Q: What does r²SCAN give for an O atom (bonded to 2 Ga and 2 Zn; 2.75 Å from the defect) at an O vacancy (charge +2; the missing O was bonded to 1 Ga and 2 Zn; nearest metals Zn at 2.1 Å, Ga at 2.1 Å, Zn at 2.9 Å, In at 2.9 Å and Ga at 3.1 Å) in a-InGaZnO₄ (cooling rate 3 K/ps) (remark: such values missed their lab check; a learned potential made the glass; includes a lasting rearrangement of the glass)?
A: The quadrupole coupling C_Q of ¹⁷O is -2.52 MHz and the field-gradient asymmetry η is 0.32.